Simulation summary

1. Ni5CuSn6 in P-3m1: DFT (PBE) density of electronic states g(E) within roughly 0.4 eV on either side of the Fermi level 0.506 states/eV per atom
2. TaNbW2S4Se4 in P-6m2: r²SCAN+rVV10 density of electronic states g(E) within roughly 0.4 eV on either side of the Fermi level 0.381 states/eV per atom
3. HfZrTi2W8 in P3m1, -2.4% biaxial strain in the (0001) plane: DFT-LDA density of electronic states g(E) within roughly 0.4 eV on either side of the Fermi level 0.626 states/eV per atom
4. NiCu7In4 in P-3m1, No. 164, at 12 GPa: r2SCAN meta-GGA density of electronic states g(E) within roughly 0.4 eV on either side of the Fermi level 0.236 states/eV per atom
5. W3VS8 in Pmm2, No. 25: GFN1-xTB (tight binding) density of electronic states g(E) within roughly 0.4 eV on either side of the Fermi level 0.384 states/eV per atom, polycrystalline shear modulus in the Voigt-Reuss-Hill approximation 29.09 GPa, Hill-averaged Young's modulus 74.28 GPa, Hill-averaged Poisson ratio 0.277
6. Hf2ZrNbO8 in Pmm2, +1.6% biaxial strain in the (001) plane, other dimensions held: DFT-LDA (remark: doubtful) density of electronic states g(E) within roughly 0.4 eV on either side of the Fermi level 0.300 states/eV per atom
7. Zr3Ti4N7 in Immm, No. 71: r2SCAN meta-GGA density of electronic states g(E) within roughly 0.4 eV on either side of the Fermi level 0.386 states/eV per atom
8. monoclinic cobalt diantimonide in P21/c, No. 14, ε_[100] = -1.2%, uniaxial: DFT (PBEsol) density of electronic states g(E) within roughly 0.4 eV on either side of the Fermi level 0.273 states/eV per atom, energy difference ΔE with respect to the unstrained lattice 1.464 meV/atom, uniaxial stress (tension positive) -2.033 GPa
9. ordered Si3.5Ge1.5C2 in R3m, No. 160: r2SCAN meta-GGA density of electronic states g(E) within roughly 0.4 eV on either side of the Fermi level 0.208 states/eV per atom
10. Ga3B3N5As in P3m1, No. 156: PBE+D3(BJ) (remark: doubtful) density of electronic states g(E) within roughly 0.4 eV on either side of the Fermi level 0.113 states/eV per atom
11. MnCu7As4 in Amm2, No. 38, using the MnCu7Sb4 cell parameters: DFT (PBE) density of electronic states g(E) within roughly 0.4 eV on either side of the Fermi level 0.406 states/eV per atom, DOS spin polarization near E_F 3.89 %, largest atomic spin magnetic moment 3.391 μ_B
12. Ga6Se2Te7 in C2/m, No. 12: DFT-LDA density of electronic states g(E) within roughly 0.4 eV on either side of the Fermi level 0.396 states/eV per atom